Relaxed structures from a DFT study of H on N's site at the threading screw (c-type) dislocation in AlN (P63mc)

They can include metastable forms and reference structures, such as a clean host or a free molecule. Learned potentials proposed many of the starting structures, and made any amorphous part.

The defect in the dipole's cell (Al336HN335, charge -2), relaxed in r2SCAN:
672
Lattice="17.0646 -18.8737 2.4891 20.2065 18.8737 -2.4891 0 0 9.9566" pbc="T T T"
N 26.651 11.676 -1.416
N 17.378 11.687 -1.325
N 15.821 14.379 -1.321
N 20.466 11.696 -1.202
N 23.561 11.694 -1.233
N 18.916 14.409 -1.101
N 22.019 14.403 -1.05
Al 14.23 9.908 -1.013
Al 26.677 9.868 -0.873
Al 15.794 7.232 -0.815
Al 17.35 9.896 -0.76
Al 15.791 12.578 -0.828
N 20.455 17.108 -0.809
Al 25.115 7.182 -0.742
Al 23.565 9.886 -0.687
Al 25.128 12.574 -0.674
Al 18.893 7.196 -0.639
Al 22 7.198 -0.614
Al 20.454 9.893 -0.648
Al 18.904 12.593 -0.621
Al 22.016 12.585 -0.572
Al 17.333 4.51 -0.547
Al 20.436 4.502 -0.457
Al 23.546 4.509 -0.508
Al 17.333 15.292 -0.523
Al 20.458 15.281 -0.396
Al 18.878 1.812 -0.224
Al 21.977 1.807 -0.216
N 31.274 1.899 -0.148
N 4.918 4.518 -0.112
Al 23.485 -0.885 0.122
Al 1.806 0.887 0.077
Al 4.902 0.887 0.085
Al 35.962 0.881 0.108
N 7.979 4.63 0.098
Al 14.104 -0.923 0.205
Al 26.461 -0.858 0.211
Al 32.762 0.927 0.179
N 9.329 2.09 0.175
N 32.825 4.519 0.156
Al 7.941 0.934 0.25
Al 29.48 -1.013 0.356
N 9.596 7.226 0.41
Al 15.763 -3.584 0.496
Al 25.088 -3.553 0.535
Al 6.454 3.606 0.479
N 11.069 -4.511 0.601
N 11.151 4.52 0.594
N 11.157 9.914 0.559
N 29.755 -4.485 0.703
Al 11.052 1.505 0.675
N 29.664 4.481 0.653
Al 12.664 -3.536 0.826
Al 31.296 3.505 0.819
Al 7.979 6.367 0.811
N 12.704 7.216 0.77
Al 26.624 -6.287 0.916
Al 9.443 3.785 0.886
N 28.181 7.193 0.876
N 14.263 9.897 0.889
Al 28.118 -3.587 1.008
N 12.857 1.971 1.042
N 26.637 9.878 1.027
N 7.985 -4.492 1.057
N 31.226 -1.789 1.123
N 26.562 4.54 1.131
N 14.267 4.561 1.106
N 15.809 7.212 1.086
N 17.368 9.889 1.138
N 15.84 12.569 1.068
Al 11.133 -6.299 1.177
N 9.566 -1.742 1.224
Al 11.113 6.321 1.175
N 25.063 7.21 1.154
N 23.541 9.904 1.214
N 25.103 12.596 1.229
Al 9.574 -9.01 1.314
Al 29.737 -6.264 1.281
N 4.913 -4.478 1.347
Al 29.771 6.253 1.255
N 18.891 7.184 1.26
N 21.975 7.202 1.287
Al 12.672 9.014 1.329
N 20.451 9.899 1.252
N 18.924 12.602 1.278
N 22.011 12.603 1.327
N 17.326 4.478 1.352
N 20.413 4.483 1.443
N 23.487 4.521 1.391
N 17.403 15.308 1.375
Al 9.57 -3.625 1.512
N 6.439 -1.775 1.528
N 27.845 1.871 1.511
Al 28.225 8.97 1.464
Al 14.242 11.688 1.484
N 20.482 15.303 1.503
Al 8.023 -6.31 1.551
Al 31.272 -3.57 1.598
N 34.372 -1.742 1.598
N 15.744 1.752 1.588
N 24.88 1.875 1.569
Al 12.691 3.69 1.565
Al 28.128 3.673 1.637
Al 26.642 6.32 1.644
Al 14.228 6.353 1.585
Al 15.789 9.009 1.63
N 3.36 -1.769 1.664
N 18.84 1.773 1.677
N 21.91 1.782 1.684
Al 25.104 8.991 1.723
Al 26.661 11.646 1.667
Al 15.843 14.337 1.739
Al 17.327 6.3 1.822
Al 18.897 8.987 1.806
Al 22 8.997 1.841
Al 17.363 11.675 1.752
Al 23.564 11.685 1.846
Al 6.478 -3.611 1.916
Al 15.757 3.611 1.924
Al 20.436 6.297 1.92
Al 23.535 6.318 1.871
Al 20.459 11.687 1.875
N 17.276 -0.93 1.996
N 20.377 -0.925 1.986
N 23.434 -0.926 2.022
N 26.296 -0.749 1.975
N 1.806 0.927 1.977
N 4.907 0.933 1.99
N 35.953 0.931 2.003
Al 25.056 3.66 1.975
Al 18.918 14.38 1.976
Al 22.021 14.378 2.027
Al 3.367 -3.6 2.074
N 14.077 -0.976 2.125
Al 28.941 0.486 2.124
N 7.945 0.944 2.114
N 32.743 0.988 2.108
Al 18.866 3.603 2.083
Al 21.971 3.607 2.095
Al 7.889 -0.884 2.224
Al 32.733 -0.894 2.214
Al 10.679 -0.722 2.2
Al 14.116 0.95 2.195
N 18.872 -14.372 2.319
N 18.861 -3.615 2.263
N 21.978 -3.616 2.281
Al 4.899 -0.909 2.332
Al 35.941 -0.906 2.35
Al 17.292 0.91 2.343
Al 26.327 0.981 2.27
Al 20.479 17.071 2.269
N 15.748 -14.375 2.396
N 20.429 -6.295 2.442
N 15.745 -3.621 2.392
N 25.121 -3.587 2.442
Al 1.8 -0.907 2.365
Al 20.391 0.909 2.375
Al 23.456 0.916 2.361
N 10.963 0.997 2.432
N 6.474 3.628 2.384
N 17.315 -11.688 2.502
N 20.429 -11.671 2.481
N 18.874 -8.989 2.517
N 17.315 -6.303 2.491
N 23.555 -6.282 2.547
N 23.526 -11.626 2.608
N 15.765 -9.006 2.624
N 21.985 -8.965 2.557
N 14.198 -11.68 2.671
N 25.11 -8.96 2.747
N 14.207 -6.345 2.689
N 12.636 -3.685 2.731
Al 15.727 -1.771 2.732
Al 18.845 -1.784 2.67
Al 21.937 -1.784 2.688
Al 3.354 1.786 2.666
Al 34.376 1.768 2.741
N 9.549 3.704 2.744
N 31.262 3.67 2.721
N 8.025 6.338 2.711
Al 20.422 -15.289 2.846
N 26.683 -6.255 2.816
Al 25.059 -1.728 2.782
Al 6.435 1.792 2.772
Al 17.313 -15.295 2.854
N 12.64 -9 2.876
Al 20.429 -4.477 2.917
N 28.32 -3.552 2.926
Al 14.194 -15.305 2.99
Al 18.875 -12.595 3.022
N 11.068 -11.688 2.975
Al 17.324 -4.483 2.969
Al 23.555 -4.454 3.003
Al 9.489 1.857 3.044
Al 4.907 4.494 2.962
Al 15.767 -12.605 3.113
Al 21.973 -12.574 3.077
Al 17.332 -9.903 3.136
Al 20.431 -9.878 3.106
Al 18.883 -7.184 3.071
Al 21.988 -7.159 3.103
N 11.087 -6.309 3.078
N 11.154 6.289 3.076
Al 23.524 -9.844 3.228
N 9.535 -8.994 3.212
Al 15.789 -7.213 3.19
N 29.804 -6.281 3.188
Al 14.24 -4.547 3.177
Al 31.287 1.885 3.197
Al 7.974 4.535 3.228
Al 32.862 4.497 3.205
N 29.737 6.308 3.156
N 12.709 8.982 3.23
Al 12.662 -12.603 3.349
Al 14.227 -9.905 3.312
Al 25.099 -7.146 3.288
Al 26.682 -4.414 3.302
Al 12.725 -1.964 3.322
N 9.432 -3.727 3.381
Al 28.757 -1.749 3.388
N 28.193 8.987 3.365
N 14.285 11.666 3.384
Al 26.636 -9.851 3.486
Al 12.679 -7.216 3.473
N 7.964 -6.332 3.452
N 31.426 -3.595 3.513
N 12.661 3.529 3.464
N 28.082 3.78 3.497
N 14.243 6.279 3.48
N 26.598 6.343 3.547
Al 9.563 7.212 3.48
N 15.813 8.975 3.529
Al 11.12 -9.916 3.611
Al 28.2 -7.154 3.604
H 30.381 -1.171 3.6
N 25.081 9.001 3.624
Al 11.126 9.909 3.638
N 17.397 11.658 3.648
N 26.643 11.668 3.568
N 15.902 14.325 3.627
Al 11.104 -4.524 3.667
N 29.575 1.228 3.656
Al 11.068 4.51 3.692
Al 29.76 4.513 3.727
N 17.342 6.27 3.721
N 18.914 8.97 3.706
N 22 8.99 3.742
N 23.56 11.701 3.746
Al 9.571 -7.221 3.835
Al 29.808 -4.505 3.8
N 6.442 -3.575 3.826
N 10.967 -1.37 3.801
N 15.773 3.566 3.815
N 20.439 6.276 3.821
N 23.525 6.293 3.774
N 20.474 11.689 3.776
N 25.062 3.603 3.889
Al 12.659 7.204 3.86
Al 28.22 7.188 3.947
N 18.947 14.389 3.876
N 22.031 14.403 3.929
N 3.359 -3.571 3.973
N 18.872 3.575 3.982
N 21.968 3.579 3.997
Al 14.232 9.886 3.972
N 7.916 -0.865 4.071
N 32.97 -0.832 4.133
N 14.109 0.867 4.111
N 26.503 0.871 4.131
Al 26.668 9.869 4.11
Al 7.976 -4.6 4.173
Al 9.294 -2.058 4.203
N 4.899 -0.873 4.232
N 36.022 -0.867 4.245
N 17.29 0.877 4.236
Al 27.943 2.025 4.157
Al 14.189 4.495 4.16
Al 15.774 7.194 4.165
Al 25.09 7.218 4.243
Al 17.351 9.872 4.219
Al 15.824 12.541 4.151
N 20.497 17.104 4.171
N 1.825 -0.874 4.264
N 20.402 0.88 4.275
N 23.492 0.885 4.267
Al 12.447 1.773 4.274
Al 26.614 4.592 4.267
Al 18.885 7.186 4.338
Al 20.452 9.887 4.331
Al 23.557 9.897 4.294
Al 25.128 12.579 4.306
Al 4.914 -4.504 4.425
Al 31.517 -1.917 4.439
Al 17.306 4.496 4.429
Al 21.99 7.198 4.367
Al 18.914 12.577 4.359
Al 22.018 12.587 4.408
Al 20.426 4.498 4.52
Al 23.531 4.508 4.471
Al 17.378 15.263 4.461
N 15.795 -1.826 4.627
N 18.879 -1.812 4.569
N 21.993 -1.812 4.587
N 3.397 1.816 4.566
Al 15.694 1.806 4.608
N 34.491 1.841 4.629
Al 20.476 15.277 4.584
N 20.431 -15.257 4.747
Al 3.364 -1.806 4.749
Al 6.444 -1.808 4.664
N 25.174 -1.799 4.7
Al 34.461 -1.796 4.669
N 6.528 1.816 4.673
Al 18.848 1.808 4.748
Al 25.054 1.816 4.724
N 17.316 -15.259 4.753
N 20.441 -4.496 4.818
Al 21.961 1.81 4.769
N 14.191 -15.253 4.887
N 18.881 -12.574 4.923
N 17.328 -4.51 4.868
N 23.576 -4.486 4.907
N 9.707 1.864 4.902
N 4.944 4.507 4.865
N 15.763 -12.576 5.013
N 21.991 -12.561 4.979
N 17.332 -9.897 5.036
N 20.441 -9.876 5.008
N 18.887 -7.193 4.971
N 22.003 -7.175 5.005
N 31.571 2.069 5.015
N 23.551 -9.858 5.127
N 15.789 -7.233 5.089
N 14.266 -4.62 5.073
Al 17.339 -0.883 5.069
Al 20.438 -0.883 5.064
Al 23.567 -0.879 5.084
Al 1.834 0.889 5.054
Al 4.944 0.885 5.074
Al 36.014 0.893 5.077
N 8.059 4.525 5.119
N 32.906 4.602 5.103
Al 17.307 -17.092 5.158
N 12.647 -12.553 5.242
N 14.211 -9.886 5.212
N 25.126 -7.175 5.187
N 26.724 -4.481 5.186
N 12.911 -2.081 5.155
Al 14.3 -0.927 5.232
Al 26.779 -0.885 5.219
Al 8.136 0.927 5.179
Al 32.971 0.94 5.21
Al 18.889 -3.579 5.341
N 28.517 -1.766 5.304
Al 18.87 -14.394 5.396
N 26.67 -9.872 5.384
N 12.652 -7.213 5.375
Al 22.001 -3.572 5.358
N 9.609 7.207 5.378
Al 15.759 -14.403 5.472
N 11.094 -9.892 5.511
N 28.244 -7.186 5.504
Al 20.439 -6.271 5.521
Al 15.791 -3.599 5.457
Al 25.125 -3.56 5.516
Al 29.888 1.367 5.506
Al 6.48 3.588 5.473
N 11.157 9.892 5.536
Al 17.328 -11.702 5.579
Al 20.426 -11.681 5.558
Al 18.884 -8.985 5.594
Al 21.981 -8.962 5.636
Al 17.341 -6.29 5.565
Al 23.548 -6.256 5.625
N 11.092 -4.511 5.566
N 11.175 4.512 5.586
N 29.742 4.508 5.617
Al 14.225 -11.695 5.745
Al 23.515 -11.653 5.694
Al 15.793 -9.013 5.704
N 9.542 -7.207 5.736
N 29.868 -4.525 5.685
Al 11.186 -1.501 5.653
Al 25.087 -8.959 5.821
Al 14.269 -6.357 5.781
Al 9.579 3.538 5.807
Al 8.018 6.307 5.782
N 12.702 7.2 5.757
N 28.19 7.199 5.849
Al 26.655 -6.256 5.882
Al 12.8 -3.779 5.861
Al 28.257 -3.57 5.924
Al 31.429 3.709 5.853
N 14.263 9.885 5.87
Al 12.679 -9.008 5.954
N 9.38 -1.965 6.016
N 28.086 1.904 5.999
N 14.258 4.492 6.043
N 26.649 9.896 6.01
N 15.861 12.528 6.047
Al 11.123 -11.695 6.059
Al 11.133 -6.314 6.143
N 7.975 -4.555 6.077
N 15.805 7.191 6.06
N 25.082 7.205 6.143
N 17.375 9.87 6.117
N 12.674 1.744 6.211
N 26.62 4.532 6.166
Al 11.111 6.298 6.165
Al 29.779 6.267 6.239
N 18.898 7.177 6.239
N 20.458 9.892 6.232
N 23.549 9.904 6.194
N 25.114 12.607 6.205
Al 9.577 -9.006 6.29
Al 29.759 -6.29 6.289
N 4.916 -4.47 6.325
N 31.522 -1.902 6.272
N 17.332 4.48 6.331
N 21.989 7.189 6.267
Al 12.673 9.001 6.309
N 18.931 12.591 6.259
N 22.018 12.603 6.307
N 20.432 4.476 6.422
N 23.528 4.481 6.369
Al 28.232 8.977 6.443
N 17.4 15.283 6.363
Al 9.551 -3.685 6.538
N 15.802 1.78 6.511
Al 12.673 3.627 6.498
Al 14.224 6.309 6.539
Al 14.239 11.685 6.455
N 20.485 15.301 6.482
Al 8.019 -6.348 6.554
Al 31.387 -3.707 6.621
N 34.494 -1.783 6.567
N 6.492 -1.745 6.561
N 18.876 1.775 6.648
N 25.105 1.764 6.613
Al 28.207 3.595 6.589
Al 26.666 6.317 6.647
Al 15.787 8.995 6.604
Al 26.684 11.677 6.645
N 3.387 -1.765 6.651
N 21.98 1.774 6.668
Al 25.116 8.995 6.705
Al 17.372 11.655 6.734
Al 15.857 14.287 6.744
Al 29.981 -1.027 6.782
Al 17.331 6.299 6.8
Al 23.554 6.296 6.847
Al 18.904 8.98 6.786
Al 22.009 8.991 6.82
Al 23.575 11.689 6.824
Al 6.486 -3.605 6.896
Al 15.768 3.615 6.901
Al 20.445 6.291 6.9
Al 20.467 11.683 6.854
N 17.331 -0.928 6.973
N 20.428 -0.922 6.962
N 23.536 -0.929 6.973
N 1.845 0.928 6.956
N 4.958 0.935 6.97
N 36.029 0.932 6.98
Al 25.109 3.608 6.958
Al 18.922 14.375 6.956
Al 22.029 14.381 7.006
N 17.357 -17.053 7.056
Al 3.377 -3.597 7.057
N 26.706 -0.959 7.146
N 14.293 -0.939 7.096
N 30.166 0.69 7.106
N 33.011 0.928 7.067
N 8.16 0.982 7.099
Al 18.88 3.604 7.058
Al 21.994 3.601 7.08
N 18.879 -3.612 7.242
Al 8.121 -0.944 7.169
Al 32.944 -0.903 7.218
Al 11.568 0.718 7.186
Al 14.354 0.888 7.208
Al 26.773 0.967 7.235
Al 20.471 17.07 7.247
N 18.89 -14.37 7.297
N 21.993 -3.613 7.258
Al 1.83 -0.904 7.347
Al 4.942 -0.905 7.317
Al 36 -0.905 7.334
Al 17.341 0.913 7.317
Al 23.556 0.908 7.339
N 15.777 -14.362 7.373
N 20.434 -6.296 7.421
N 15.77 -3.622 7.363
N 25.114 -3.631 7.406
N 11.272 -0.999 7.415
Al 20.435 0.912 7.351
N 6.498 3.626 7.369
N 17.327 -11.683 7.48
N 20.44 -11.677 7.459
N 18.88 -8.989 7.495
N 21.99 -8.979 7.536
N 17.325 -6.304 7.467
N 23.549 -6.296 7.525
N 14.219 -11.652 7.646
N 23.548 -11.666 7.591
N 15.773 -8.996 7.604
Al 18.884 -1.781 7.65
Al 3.387 1.788 7.641
N 25.104 -8.991 7.72
N 14.223 -6.33 7.682
N 12.695 -3.699 7.72
Al 21.988 -1.776 7.657
Al 25.089 -1.764 7.727
Al 6.511 1.775 7.707
N 31.311 3.633 7.703
N 9.607 3.69 7.712
N 8.037 6.348 7.674
Al 17.334 -15.291 7.833
Al 20.44 -15.29 7.824
N 26.653 -6.337 7.776
N 28.198 -3.755 7.784
Al 15.805 -1.787 7.753
Al 34.47 1.779 7.754
N 12.646 -8.988 7.855
Al 17.339 -4.486 7.943
Al 20.439 -4.475 7.896
Al 4.92 4.488 7.945
Al 14.231 -15.285 7.962
Al 18.884 -12.594 8.001
N 11.086 -11.669 7.963
Al 18.888 -7.185 8.049
N 11.091 -6.282 8.044
Al 23.545 -4.466 7.99
Al 12.753 -1.855 8.024
Al 31.35 1.729 7.96
Al 15.78 -12.594 8.089
Al 21.983 -12.586 8.059
Al 17.337 -9.899 8.116
Al 20.434 -9.884 8.085
Al 21.985 -7.171 8.082
N 29.728 6.236 8.141
N 11.158 6.313 8.066
Al 23.528 -9.875 8.205
N 9.541 -8.976 8.192
Al 15.8 -7.207 8.177
N 29.787 -6.301 8.183
Al 14.27 -4.529 8.204
Al 32.873 4.467 8.22
Al 8.003 4.55 8.158
N 12.71 8.998 8.208
Al 12.697 -12.556 8.338
Al 14.236 -9.887 8.294
Al 25.077 -7.19 8.266
Al 26.612 -4.536 8.27
Al 28.063 -1.989 8.278
Al 9.518 1.968 8.299
N 28.197 8.965 8.343
Al 12.683 -7.203 8.447
N 8.004 -6.274 8.449
N 9.583 -3.525 8.436
N 12.811 3.732 8.367
N 14.282 6.337 8.44
N 14.268 11.69 8.354
Al 26.635 -9.873 8.461
N 31.454 -3.773 8.483
N 29.829 -1.529 8.533
N 28.173 3.424 8.513
N 26.64 6.265 8.538
Al 9.564 7.217 8.463
N 15.819 9.003 8.504
Al 11.124 -9.9 8.594
Al 28.188 -7.179 8.587
N 25.097 8.981 8.601
Al 11.123 9.909 8.615
Al 11.175 -4.506 8.665
Al 29.776 4.401 8.711
Al 11.139 4.528 8.652
N 17.352 6.284 8.702
N 23.534 6.286 8.744
N 18.913 8.982 8.686
N 22.002 8.99 8.719
Al 9.587 -7.201 8.826
Al 29.741 -4.481 8.762
N 6.471 -3.56 8.787
N 11.274 1.373 8.782
N 15.802 3.581 8.811
N 25.06 3.585 8.845
N 20.445 6.28 8.799
Al 12.676 7.223 8.826
Al 28.232 7.159 8.935
N 3.374 -3.57 8.955
N 18.888 3.578 8.957
N 21.978 3.58 8.978
Al 8.055 -4.492 9.131
N 8.131 -0.862 9.084
N 32.916 -0.906 9.089
N 14.325 0.87 9.055
N 26.616 0.878 9.138
Al 31.453 -2.027 9.21
Al 9.797 -1.767 9.242
N 1.829 -0.878 9.246
N 4.948 -0.872 9.21
N 35.997 -0.88 9.234
N 17.342 0.878 9.215
N 20.417 0.88 9.247
N 23.505 0.87 9.228
Al 12.948 2.063 9.187
Al 26.684 4.454 9.201
Al 14.269 4.604 9.159
Al 4.941 -4.493 9.401
N 18.839 -1.812 9.549
N 3.362 1.817 9.54
Al 6.546 -1.801 9.58
N 21.936 -1.814 9.552
N 24.981 -1.846 9.592
Al 28.262 1.611 9.639
N 6.445 1.832 9.602
Al 15.798 1.813 9.649
Al 25.079 1.828 9.641
N 17.334 -15.255 9.734
N 20.447 -15.255 9.724
Al 3.389 -1.804 9.719
N 15.71 -1.812 9.654
Al 34.419 -1.805 9.653
N 34.402 1.804 9.656
N 17.3 -4.502 9.847
N 20.421 -4.497 9.796
N 14.22 -15.253 9.868
N 18.884 -12.57 9.902
N 23.544 -4.5 9.892
N 12.534 -1.861 9.882
N 15.767 -12.569 9.99
N 21.995 -12.566 9.96
N 17.324 -9.887 10.016
N 20.437 -9.877 9.987
N 18.874 -7.189 9.951
N 21.99 -7.18 9.983
Al 20.401 -0.883 10.042
Al 17.348 -17.088 10.141
N 23.544 -9.865 10.104
N 15.762 -7.204 10.075
N 14.184 -4.522 10.095
N 27.871 -2.002 10.099
Al 17.294 -0.88 10.058
N 12.654 -12.573 10.235
N 14.205 -9.886 10.193
N 25.101 -7.202 10.168
N 26.641 -4.561 10.176
N 12.635 -7.208 10.345
Al 18.869 -3.578 10.319
Al 21.978 -3.572 10.336
Al 18.882 -14.39 10.375
N 26.665 -9.874 10.363
Al 15.773 -14.394 10.451
Al 20.429 -11.682 10.536
N 11.087 -9.908 10.492
N 28.223 -7.195 10.487
Al 17.327 -6.283 10.548
Al 20.429 -6.271 10.499
Al 17.328 -11.695 10.558
Al 18.879 -8.982 10.573
Al 21.977 -8.964 10.613
Al 23.536 -6.264 10.602
Al 14.225 -11.696 10.73
Al 23.52 -11.656 10.665
Al 15.78 -8.998 10.684
N 9.544 -7.205 10.723
Al 25.079 -8.97 10.802
Al 14.225 -6.306 10.754
Al 12.67 -9.007 10.932
Al 11.112 -11.724 11.034
N 17.319 -17.062 12.042
